pristine Cu$_{2}$O(111) surface, vacancy left by removing a top Cu atom (originally bonded to 1 O) and putting 1 H in its place, 1.24 nm² cell by HSE06-D3(BJ)//r2SCAN+rVV10 (remark: not checked against measurements; its electronic state is in doubt) -> change in energy once the other metal atoms can change sites -0.27 eV
(110) surface of CuI, vacancy left by removing a top Cu atom (originally bonded to 3 I) and 1 I, 1.52 nm² cell by rev-vdW-DF2//r2SCAN+rVV10 (remark: not checked against measurements; includes a rearrangement of the surface; the vacancy's form may be peculiar to r2SCAN+rVV10) -> change in energy once the other metal atoms can change sites -0.82 eV
α-AlF3(11-20), vacancy left by removing a top Al atom (originally bonded to 5 F) and 3 F, 1.39 nm² cell by RPBE//r2SCAN+rVV10 (remark: not checked against measurements) -> change in energy once the other metal atoms can change sites -0.67 eV
α-PdCl2(110), vacancy left by removing a top Pd atom (originally bonded to 4 Cl) and 2 Cl, 1.55 nm² cell by rev-vdW-DF2//r2SCAN+rVV10 (remark: not checked against measurements) -> change in energy once the other metal atoms can change sites -1.23 eV
ZnF2(110), vacancy left by removing a top Zn atom (originally bonded to 5 F) and 2 F, 1.65 nm² cell by HSE06-D3(BJ)//r2SCAN+rVV10 (remark: not checked against measurements) -> change in energy once the other metal atoms can change sites -0.65 eV
(01$\bar{1}$2) surface of InF$_{3}$, vacancy left by removing a top In atom (originally bonded to 6 F) and 3 F, 1.17 nm² cell by HSE06-D3(BJ)//r2SCAN+rVV10 (remark: not checked against measurements) -> change in energy once the other metal atoms can change sites -0.37 eV